crystal & space group & system & theory & result \\
\hline
SrAu2ZnSn & No. 119 & Sn_Au[0], 25-atom cell, from the pure elements & PET-MAD-S 1.6 (machine-learned potential) & E_form 0.41 eV \\
γ-TiAl & P4/mmm & Ge substituting for Al, 1 in 16 & r²SCAN & ΔE_sub -0.30 eV \\